Simulation summary

r2SCAN+rVV10 gives the reaction Ti* + 2 GaCl3(g) → [2 Ga in Ti's place, with 2 Cl adsorbed]* + TiCl4(g) at a top Ti atom (originally bonded to 5 O) on adsorbate-free rutile-type TiO2(110) (lateral cell area of 1.15 nm²) (remark: not checked against measurements; sensitive to the slab's thickness; the new atom lies far from the old one's site) a reaction energy of the conversion of -1.28 eV.